First-principles data

AuAgSn2 (space group P3m1, No. 156) | DFT (r2SCAN) | ΔH_f -0.04 eV atom⁻¹
MoN (space group P6_3mc, No. 186), at 10 GPa, started as wurtzite | DFT (PBE) | DOS within ~0.2 eV of E_F 0.634 states/eV per atom | enthalpy per atom referenced to the NiAs-type polymorph 346.6 meV/atom
Ga8P7Sb (space group Cm, No. 8) | DFT (PBE) | harmonic average of the effective mass of holes over crystal directions 0.189 m_0
SrZnHf2O6 (space group P4/mmm, No. 123) | DFT (PBEsol) | ΔH_f -2.77 eV atom⁻¹
Ga4Te2SeS (space group P3m1) | PET-OMAD-S+D3(BJ) (machine-learned potential) (remark: without LO-TO splitting) | highest-frequency Γ mode without LO–TO splitting 308 cm^-1
CoNiSn2 (space group Pmma, No. 51) | DFT-LDA | net magnetization 0.15 μB/atom
MnSnNSb (space group P3m1, No. 156) | MACE-MPA-0 (machine-learned potential) | volume 21.1 Å³ per atom
LiCa3MgB3N6 (space group R-3m, No. 166), +3.6% biaxial strain in the (0001) plane, other dimensions held | DFT (PBEsol) | calculated direct gap E_g,dir 2.414 eV
TaTiIr2 (space group P4/mmm, No. 123) | MACE-MPA-0 (machine-learned potential) | lowest zone-center optical phonon frequency (negative if imaginary) 66.16 cm^-1
Ru9Rh (space group P-6m2, No. 187), -1.2% biaxial strain in the (0001) plane | DFT (PBEsol) | volume 13.1 Å³ per atom
TaVO5 (space group Pmn2_1, No. 31), +3% biaxial strain in the (100) plane | PET-OMat-S (machine-learned potential) | strain energy E_s 15.52 meV/atom | ⟨σ_∥⟩ (tension positive) 5.569 GPa
PbTiN2 (space group P-6m2, No. 187) | SevenNet-l3i5 (machine-learned potential) (remark: without LO-TO splitting) | highest-frequency Γ mode without LO–TO splitting 429 cm^-1